DFT results

ZrSnS2Se2, sheet, -1% uniaxial strain along a shortest lattice vector by PBE (remark: doubtful) => work function 5.98 eV
TaMoSe4, free-standing 2D crystal, +1% uniaxial strain in its plane, at right angles to a shortest lattice vector by r2SCAN => work function 5.61 eV
TaMoO4, free-standing 2D crystal, +0.75% biaxial strain in its plane by LDA+U => work function 7.67 eV
TaWS4, free-standing 2D crystal by PBE => work function 5.80 eV